{"formula": "[Cu(C2O4)2]³⁻(aq)", "case": "distorted T-shaped, singlet, ligand bound by 3 carboxyl O; ligand, in any protonation state: oxalate", "xc": "ωB97M-V/SMD//B3LYP-D4 with no outer waters", "smallest Wiberg bond index for carboxy O atoms bound to Cu": 0.06, "Cu–O(ligand carboxyl) Wiberg bond order (max.)": 0.23}
{"formula": "theta-CuGa2", "xc": "RPBE + Boltzmann transport with electron-phonon scattering", "remark": "the same calculation in r2SCAN missed its lab check on Hall coefficients for a constant mean free path", "ordinary low-field Hall coefficient R_H for B ∥ a at 295 K (negative for electrons) [×10⁻¹⁰ m³/C]": -0.232, "normal Hall coefficient at 295 K in a weak magnetic field parallel to c (negative for n-type conduction) [×10⁻¹⁰ m³/C]": -0.249, "orientation-averaged normal Hall coefficient at 295 K (low field, negative for n-type conduction) [×10⁻¹⁰ m³/C]": -0.238, "phonon-limited Hall mobility at 295 K from direction-averaged transport coefficients [cm²/(V s)]": 2.7}
{"formula": "gas-phase reaction AsH2(tBu) + H2O → AsH(tBu)(OH) + H2", "xc": "transition-state theory on r2SCAN-D4//PBE0-D3(BJ)", "remark": "not checked against measurements; the barrier from the reactants' complex may be much higher", "log10 of the pseudo-first-order rate constant in s⁻¹ at 100 Pa of co-reactant and 200 °C": -21.0, "log10 of the pseudo-first-order rate constant in s⁻¹ at 100 Pa of co-reactant and 300 °C": -16.9, "log10 of the pseudo-first-order rate constant in s⁻¹ at 100 Pa of co-reactant and 400 °C": -14.0}
{"formula": "GaN(0001), with NH2 on three in four of the top Ga atoms and NH3 on the rest", "case": "band of the rock of NH2 bonded to Ga (mixed with the wag of NH2 bonded to Ga; the 3rd highest in wavenumber of 3 such; 2 modes per cell), 1.0 nm² cell", "xc": "r2SCAN+rVV10", "remark": "the slab has an unscreened polarization field", "intensity-weighted mean harmonic frequency [cm⁻¹]": 774, "ω_harm (D in place of H) [cm⁻¹]": 570}
{"formula": "amorphous In-Ga-Zn-O (In:Ga:Zn = 1:3:2)", "case": "O atom (neighbours Ga at 1.86 Å (which has 3 O), Ga at 1.87 Å (4 O), Ga at 1.88 Å (4 O); 3.07 Å from the defect) at an O vacancy (charge +1; the missing O was bonded to 2 Ga and 1 Zn; nearest metals Ga at 1.6 Å, Zn at 1.9 Å, Ga at 2.5 Å, Ga at 3.0 Å and In at 3.5 Å)", "xc": "HSE06 on r2SCAN geometries", "remark": "a learned potential made the glass; it may ionize in a larger cell; this form is never the stable one in HSE06", "l = 0 component of the spin population in the atom's PAW augmentation sphere [electrons]": 0.009, "p-orbital spin population in the atom's PAW sphere [electrons]": 0.037}
{"formula": "gaseous TiOCl⁻", "case": "triplet, anion of: chlorooxotitanium", "xc": "PBE0-D3(BJ)//ωB97X-D3(BJ)", "remark": "the singlet is spin-contaminated, so the true gap is probably about twice this", "singlet–triplet electronic energy gap (E_S − E_T) [eV]": 0.18}
{"formula": "Si2H6(ads) → 2 SiH3(ads) on Mo(110) with 10.7 preadsorbed F atoms per nm²", "case": "1.12 nm² cell", "xc": "RPBE//rev-vdW-DF2", "remark": "the layer rearranges into a higher form than its reference, and a lower one may exist; an adsorbed state may be short-lived; it may split as it lands; the layer has a lower arrangement that the search missed; only an estimate, as no saddle converged; further bonds break past the saddle; the reactant is unbound in this method, so this means little", "activation energy (E_a) relative to the adsorbed reactant state [eV]": 0.85}
{"formula": "Σ = 3 (111) symmetric tilt boundary about [1-10] in bcc tungsten decorated with interstitial carbon", "case": "one C atom per 0.17 nm² of boundary, pulled along its normal at 0 K with the lateral lattice held, 30-site bicrystal 4.5 Å across at its narrowest with boundaries 14 Å apart, strain counted from the clean bicrystal's length", "xc": "r2SCAN", "distance between the C-W neighbours that the load stretches most (at 0% strain) [Å]": 2.14, "largest inscribed sphere radius at 0% strain, with atoms treated as points [Å]": 1.9}
{"formula": "wurtzite GaN doped with 4.17% B on the cation sites", "case": "(0001) film at +1% biaxial strain, one quasi-random Ga46B2N48 cell, uniform polarization reversal through the layered hexagonal structure", "xc": "PBEsol", "remark": "not checked against measurements", "polarization switching barrier [meV per formula unit]": 476.7, "E_reversed − E_initial (dopants fixed in place) [meV per formula unit]": 0.0}
{"formula": "iridium", "sg": "Fm-3m", "case": "midpoint of the 1/6[11-2](111) slip path, in a short supercell", "xc": "PBEsol on r2SCAN geometries", "remark": "not checked against measurements", "GSFE [mJ/m²]": 720}
{"formula": "Cl2 on NH2/NH-covered amorphous Si3N4 (4.3 and 4.3 per nm², respectively)", "case": "coverage 0.86 per nm², intact", "xc": "ωB97M-V//r2SCAN+rVV10", "remark": "not checked against measurements; one small patch, and a learned potential made the glass; the surface is metastable, as it has a lower form", "E_slab+ads − E_slab − E_ads,free [eV]": -0.57}
{"formula": "NiSi", "sg": "Pnma", "case": "Ti migration by the vacancy mechanism, on Ni's site, paired with a vacancy of Ni, axes b < a < c", "xc": "optB86b-vdW on r2SCAN geometries", "remark": "the same calculation in r2SCAN missed its lab check; an upper bound", "extrinsic diffusion activation energy (fixed vacancy concentration) [eV]": 1.87}
{"formula": "t-phase Hf0.5Zr0.5O2 (space group P42/nmc) with 6.25 cation% Si", "case": "clamped to the polar phase's (001) plane at +1% biaxial strain, in its own lowest orientation, one quasi-random Hf15Zr15Si2O64 cell", "xc": "PBEsol", "remark": "the same calculation in r2SCAN+rVV10 missed its lab check; the tetragonal cell is distorted, and is tetragonal only on average; linear only in small fields", "mean static dielectric constant at fixed strain": 28.5, "static permittivity normal to the film at fixed strain, with its fourfold axis in the film's plane": 33.4, "smallest principal static relative permittivity, strain-clamped": 20.1, "second-largest principal static permittivity at constant strain": 28.4, "largest principal static ε_r at constant strain": 37.0}
{"formula": "polar orthorhombic ZrO2 (space group 29) with cation-site Cr at 12.5% and compensating O vacancies on 3.12% of the O sublattice", "case": "stress-free, one quasi-random Zr28Cr4O62 cell, uniform polarization reversal with the polar and spacer layers swapping roles", "xc": "r2SCAN+rVV10", "average relative displacement of anions and cations on polarization reversal [Å]": 0.471, "path-averaged effective charge of an anion [e]": -1.95}
{"formula": "rhodium aluminide (111)", "sg": "Pm-3m", "case": "15.5 Å slab, relaxed in the 1×1 cell, cut between atomic planes 0.86 Å apart, with Al outermost on one side and Rh on the other, on the side cut with Al outermost, for the Rh atom 0.85 Å below the outermost atom", "xc": "r2SCAN", "vertical shift from the bulk lattice site (positive towards the vacuum) [Å]": -0.09, "magnitude of the lateral shift from the unrelaxed bulk position [Å]": 0.00, "partial charge from Bader analysis [e]": -2.69, "d_min(Rh-Al) [Å]": 2.477}
{"formula": "SiH4* → SiH3* + H* on Ru(0001) precovered with 7.9 O/nm²", "case": "1.02 nm² cell", "xc": "harmonic transition-state theory on optB88-vdW//rev-vdW-DF2", "remark": "the same calculation in rev-vdW-DF2 missed its lab check on clean surfaces' barriers; it may split as it lands", "log10 of the rate constant of the forward reaction in s⁻¹ at 200 °C": 13.0, "log10 of the rate constant of the forward reaction in s⁻¹ at 300 °C": 13.1, "log10 of the rate constant of the forward reaction in s⁻¹ at 400 °C": 13.1}